{"formula": "ordered PbS0.6Se0.4(110) surface", "sg": "I4/mmm, No. 139", "case": "9.0 Å film", "xc": "GGA-PBEsol", "calculated minimum direct energy gap [eV]": 0.773}
{"formula": "ordered W0.4Mo0.6S1.2Se0.8", "sg": "Cm, No. 8", "xc": "HSE06+D3(BJ)", "calculated minimum direct energy gap [eV]": 1.896, "directional harmonic mean hole mass ⟨1/mh*⟩⁻¹ [m₀]": 0.723}